First-principles data

CsMnSn3O8 (P1), 119Sn Mössbauer spectrum | r²SCAN | site-averaged isomer shift δ_IS (CaSnO3 or SnO2 reference) 0.21 mm/s
Y2Au4ZnAl3 (#115) | r²SCAN | formation enthalpy -0.7 eV atom⁻¹
NbCrP (#62) | r²SCAN | local magnetic moment on Nb -0.08 μ_B | local magnetic moment on Cr 1.78 μ_B | local magnetic moment on P -0.03 μ_B
CsRbTl2Cl4 (#10) | r²SCAN+rVV10 shifted to the HSE06 gap | RI (589 nm, ⊥ bc plane) 1.83 | index of refraction for b-polarized light (589 nm) 1.84 | index of refraction for c-polarized light (589 nm) 1.84
Rb2MnCl5 (#107) | r²SCAN+U+rVV10 | Curie temp. 48 K | mean-field estimate of the ordering temperature 62 K | Weiss temperature 62 K | magnon band width 16 meV | spin-wave stiffness constant D 61 meV Å² | micromagnetic exchange constant 0.41 pJ/m
ordered Ba0.8Ca0.2Mg (#123) | r²SCAN | Fermi-level DOS projected onto Ba 5d orbitals (per eV per Ba atom) 1.06 | Fermi-level DOS projected onto Ca 3d orbitals (per eV per Ca atom) 0.72
TlSrSeI (#160) | r²SCAN+rVV10 | energy offset between the first and second valence bands 0.63 eV
CaMgPBr (#166) | r²SCAN+rVV10 shifted to the HSE06 gap | n_⊥c (λ = 589 nm) 2.39 | index of refraction for c-polarized light (589 nm) 2.34